Computed values

* underdense amorphous InGaZnO4 of density 5.53 g/cm³, In atom (bonded to 6 O at 2.06 to 2.30 Å), defect-free quenched configuration #8: HSE06 on r2SCAN geometries (remark: such values missed their lab check, which had only other elements; a learned potential made the glass) quadrupole coupling C_Q of ¹¹⁵In -215 MHz